DFT results

Within r2SCAN, (111) cleavage through a layer of substitutional Hf on Co sites in cubic CoSi$_{2}$ (space group Fm-3m) (fluorite (C1) structure, 2.05 Hf atoms/nm², i.e. 1 per 4 primitive cells of the cleavage plane, no net charge in the cell, fracture between atomic planes separated by 1.53 Å, both surfaces terminated by Si) (remark: not checked against measurements) is found to have a change in rigid work of separation per Hf atom relative to the pure crystal of -0.84 eV, a maximum traction under rigid separation of 28.7 GPa and a relative change in cohesive strength (peak traction) vs. the pure crystal of -6.7 %.